With hybrid DFT (HSE06), we obtain for an O atom (bonded to 2 Si at 1.60 to 1.63 Å with an angle of 138°; 2.0 Å into the amorphous SiO2 from the interface) in a stack of orthorhombic HfO2(100) film on an amorphous SiO2 substrate (remark: one small model of the interface) an intrinsic-atomic-orbital (IAO) charge of O (ground state) of -0.93 e. Calculations on an O atom (bonded to 2 Si at 1.62 to 1.63 Å with an angle of 120°; 2.7 Å from the defect's centre; 5.8 Å into the amorphous SiO2 from the interface) at an O vacancy (charge 0; 5.1 Å into the amorphous SiO2 from the interface) in a stack of SiO2/Si(111) interface with hybrid DFT (HSE06) (remark: one small model of the interface) yield an intrinsic-atomic-orbital (IAO) charge of O (ground state) of -0.92 e.